First-principles data

Q: What does PBEsol ΔSCF on r2SCAN+rVV10 geometries give for a Br atom (in Br3Ti; bonded to Ti; one of 2 alike) of the adsorbed product of the step O-H* + TiBr4 → O-TiBr3* + HBr on TiO2(001) (anatase, hydroxylated, terminal OH at 4.7 nm⁻²) (adsorbate coverage of 0.78 per nm²) (remark: its lab check passed, but had no case like this; the real surface's full reconstruction is left out; the product may have lower forms)?
A: The binding energy Eb of the bromine 3d5/2 level with respect to the vacuum level of the surface without adsorbates (calibrated to one measured line) is 74.00 eV.

Task: estimate the r2SCAN ΔSCF on r2SCAN+rVV10 geometries result for a Br atom (bonded to Ti, and to 2 Mo of the surface; one of 2 alike) of intact adsorbed TiBr4 on bare Mo(110) (coverage 0.89 per nm²) (remark: its lab check passed, but had no case like this; partly dissociated, with a bond stretched by over 18%; at best metastable, as a reacted form is lower).
Answer: EB(Br 3d5/2) (EF = 0, calibrated to one experimental line) 69.73 eV

Q: What does r2SCAN ΔSCF on r2SCAN+rVV10 geometries give for a Br atom (bonded to H, and to Si of the surface) of intact adsorbed HBr on clean β-Si3N4(10-10) surface (adsorbate coverage of 0.76 per nm²) (remark: its lab check passed, but had no case like this; at best metastable, as a reacted form is lower; less sure, as electrons probably drifted into a level that the hole pulls down)?
A: The binding energy Eb of the bromine 3d5/2 level with respect to the vacuum level of the surface without adsorbates (calibrated to one measured line) is 77.98 eV.

Q: What does RPBE ΔSCF on r2SCAN+rVV10 geometries give for a Br atom (in Br2Si; bonded to Si, and to Ti of the surface; one of 2 alike) of reacted SiBr4 (split into Br2Si (on Si and Ti) and 2 × Br (on Ti)) on pristine (001) facet of C54-type TiSi2 (adsorbate coverage of 0.64 per nm²) (remark: its lab check passed, but had no case like this; the thin slab distorts; the surface is metastable, as it has a lower form; other products may be lower)?
A: The EB(Br 3d5/2) (EF = 0, calibrated to one experimental line) is 69.52 eV.

Q: What does PBEsol ΔSCF on r2SCAN+rVV10 geometries give for a Br atom (bonded to O and Zr of the surface) of reacted Br2 (split into Br (on Zr) and Br (on O and Zr)) on pristine monoclinic ZrO2(-111) (adsorbate coverage of 0.75 per nm²) (remark: its lab check passed, but had no case like this; other products may be lower; less sure, as electrons probably drifted into a level that the hole pulls down)?
A: The binding energy Eb of the bromine 3d5/2 level with respect to the vacuum level of the surface without adsorbates (calibrated to one measured line) is 75.67 eV.